First-principles data

Compound & Symmetry & Functional & Remark & Frequency of the lowest Γ-point optical mode (negative values denote imaginary frequencies) [cm-1] \\
\hline
CaScZnGa & F-43m & DFT (PBEsol) & - & 106.5 \\
Ni5GaSe2 & I4/mmm & rVV10 & - & 78.70 \\
Pd6SiSb2 & P-62m & DFT (PBEsol) & - & 73.50 \\
BaPbHgO2Br2 & Cm & DFT (PBEsol) & - & 49.03 \\
Pt5Zn2Al & Pbam & DFT (PBEsol) & - & 39.79 \\
ScAgGa & Immm & DFT (PBEsol) & - & 20.65 \\
HfIn2 & I41/amd & DFT (PBEsol) & - & 50.81 \\
Pd3Ag2Sn & Cmmm & PET-OMat-S (machine-learned potential) & - & 82.00 \\
LaRhPdSi2 & I-4m2 & SevenNet-l3i5 (machine-learned potential) & - & 86.89 \\
BeZnS2 & Cm & DFT (PBEsol) & - & 80.56 \\
Zr4NS & I4_1md & DFT (PBEsol) & - & -38.63 \\
Cu6Zn5Al & Cmmm & PET-MAD-S 1.6 (machine-learned potential) & - & 18.62 \\
Ag5Cu2 & R-3m & EAM (force field) & - & 34.52 \\
Na3H2I & Immm & MACE-MPA-0 (machine-learned potential) & - & 57.89 \\
Ga2V2O7 & C2/m & DFT (PBEsol) & - & 111.9 \\
Nb5Mn4Ru & P4/mmm & DFT (r2SCAN) & - & 58.50 \\
BaAuBiSe3 & P2_1/m & PET-OMAD-S (machine-learned potential) & - & 19.08 \\
MgZn5O6 & C2/m & MACE-MPA-0 (machine-learned potential) & - & 115.5 \\
Ag5In2Sn2 & P-1 & SevenNet-l3i5 (machine-learned potential) & doubtful: it relaxed to a cell whose proportions differ from the given one's by over 8% & 14.91 \\
Ba2PtPdGa6 & R-3m & DFT (PBEsol) & - & 29.67 \\
Ni2AuInSb & P3m1 & DFT (PBEsol) & - & 67.75 \\
In3Ga2PSb4 & R3m & DFT (PBEsol) & - & 26.75 \\
Pb3Zn2S2Te3 & Cm & DFT (PBEsol) & - & 19.40 \\
Hf4RuZn3 & P4/mmm & PET-OMAD-S (machine-learned potential) & - & 56.85 \\